- ordered ZnSnAs0.5PSb0.5 (P1): HSE calculated band gap 0.87 eV
- NbTiBa2O6 (P4/mmm): r²SCAN volume 13.3 Å³/atom
- SrAsF (Cmcm), on the lattice of BaAsF: vdW-DF3-opt2 (remark: doubtful: the k-mesh, or the interpolation on it, may be too coarse) density of states within about 0.2 eV of the Fermi level 0.166 states/eV per atom
- BaSiS3 (C2/m): r²SCAN volume 25.4 Å³/atom